Calculated properties

Compound, Method, Shortest bond from adsorbate Al to surface Ru [Å], Shortest bond from adsorbate Al to surface Al [Å], Shortest bond from adsorbate N to surface Ru [Å], Al-N bond length within the adsorbate [Å], C-N bond length within the adsorbate [Å], Al-F bond length within the adsorbate [Å]
Al(N(CH3)2)F adsorbate on the RuAl(110) slab with a terminating layer of Al and Ru, rev-vdW-DF2, 2.41, 2.97, 2.22, 1.91, 1.48, 1.68